Computed values

We ran DFT-HSE06 on As diffusing interstitially in monoclinic zirconium oxide in No. 14 (q=+5) and found that its migration barrier along [1 0 1] is 2.44 eV.
When ST12 germanium(101) (Ge-terminated, with 2 Ge beneath) is calculated with DFT-r2SCAN, the Ge surface-atom displacement along the outward normal, referenced to the slab center is 0.27 angstrom.
We ran DFT-r2SCAN on a H–Ta defect pair (H(i)–Ta(Hf)) in hafnium zirconate in No. 7 (alloy in an ordered configuration) and found that its ε(0/2+) − Ev is 2.97 eV, its acceptor ionization energy (1-/0) is 4.02 eV and its ε(2-/1-) − Ev is 4.08 eV.
We ran PBE0 on a Li–vacancy defect pair (Li(i)–v(Si)) in alpha-quartz silicon dioxide in No. 154 (remark: the host may rearrange around v_Si–Li_i(0); the host may rearrange around v_Si–Li_i(-1)) and found that its acceptor ionization energy (1-/0) is 3.01 eV.
We ran DFT-r2SCAN on calcium carbodiimide(011) in No. 62 (N-terminated, with CaC beneath, from the bulk band edges) and found that its ionisation energy is 5.20 eV.
When an Al-on-Zn substitution (AlZn) in petedunnite (CaZnSi2O6) in No. 15 (at the chemical potential limit most favorable to the defect) is calculated with r2SCAN with HSE06 band edges, the ΔEf(q = +1) with the Fermi energy at the VBM is -3.42 eV and the ΔEf(q = -1) with the Fermi energy at the VBM is 7.71 eV.
When yttrium oxyorthogermanate(20-1) in No. 15 (O-terminated, with O beneath) is calculated with DFT-r2SCAN, the surface formation energy is 1.04 J/m2.
We ran r2SCAN with HSE06 band edges on a C-on-As substitution (CAs) in Ti2Rh2SbAs in No. 6 (1a site, fractional coordinates 0.25, 0, 0.24, growth limit where the defect forms most readily) (remark: further charges may be stable) and found that its defect formation energy at mid-gap is 4.25 eV.
When the (100) surface of bismuth magnesium niobium oxide (Bi6MgNb3O18) in No. 1 (O-terminated, with O, Bi and MgO2 beneath, from the bulk band edges) is calculated with DFT-r2SCAN, the ionisation energy is 6.41 eV.
When a F-on-O substitution (FO) in LBGO in No. 144 (crystallographic site 3a located at 0.55, 0.39, 0.66) is calculated with DFT-HSE06, the ε(1-/1+) − Ev is 3.43 eV and the Ec − ε(1-/1+) is 2.67 eV.
We ran r2SCAN+rVV10 with HSE06 band edges on a Cd vacancy defect (VCd) in caesium cadmium bromide in No. 194 (at the chemical potential limit most favorable to the defect) (remark: further charges may be stable) and found that its ΔEf(q = +2) with the Fermi energy at the VBM is 2.13 eV, its ΔEf(q = 0) with the Fermi energy at the VBM is 3.06 eV, its ΔEf(q = -1) with the Fermi energy at the VBM is 3.46 eV and its ΔEf(q = -2) with the Fermi energy at the VBM is 5.33 eV.
We ran DFT-HSE06 on the (001) surface of barium nickel sulfide (BaNi2S4) in No. 11 (BaS-terminated, with BaS beneath, from the bulk band edges) and found that its ionisation energy is 5.11 eV.
We ran DFT-r2SCAN on the (001) surface of LaAgIn2 intermetallic in No. 63 (terminated by a half-occupied layer of In, with In beneath) and found that its work function is 4.24 eV.
We ran DFT-HSE06 on Sn on Hf's site next to interstitial H in monoclinic HfO2 in P21/c and found that its binding energy (energy released on pairing) for (Sn(Hf)-H(i))^{1+} formed from Sn(Hf)^{0} + H(i)^{1+} is 0.06 eV, its binding energy (energy released on pairing) for (Sn(Hf)-H(i))^{1-} formed from Sn(Hf)^{0} + H(i)^{1-} is 0.11 eV and its binding energy (energy released on pairing) for (Sn(Hf)-H(i))^{3-} formed from Sn(Hf)^{2-} + H(i)^{1-} is -0.13 eV.
We ran DD-RSH-CAM on Te on Zn's site in ZnAl2Te4 in I-4 and found that its ε(2-/1-) − Ev is 1.69 eV and its Ec − ε(2-/1-) is 1.01 eV.
When Hf on Cu's site in LaCuHf2N4 in Cmcm (in equilibrium with the phases into which the crystal would decompose) is calculated with r2SCAN with HSE06 band edges (remark: further charges may be stable), the defect formation energy at mid-gap is 2.26 eV.